Computed values

At the DFT-LDA level, AlScYZn [F-43m] shows an elastic stiffness coefficient c<sub>44</sub> of 74.24 GPa, a ν<sub>VRH</sub> of 0.263, an isotropic aggregate V<sub>P</sub> of 5.404 km/s, a v<sub>t</sub> (polycrystal) of 3.063 km/s and a θ<sub>D</sub>^el of 375.0 K.